Task: estimate the MS0 result for the (100) surface of Pd4Au5 (I4/mmm) (8.5 Å film).
Answer: vacuum work function 4.90 eV

Task: estimate the r²SCAN result for a neutral Ni-on-As antisite in SrNi4SbAs2 (P4/mmm) (32-atom cell, from the pure elements).
Answer: formation energy 2.27 eV

Task: estimate the HSE result for orthorhombic Ca₅MgZn₂ (Fmmm).
Answer: mean density of states in a window of roughly ±0.4 eV centred on EF 0.756 states/eV per atom

Task: estimate the HISS+SOC result for monoclinic TiGa₂F₈ (C2/m) (remark: doubtful).
Answer: electron band mass 3.45 mₑ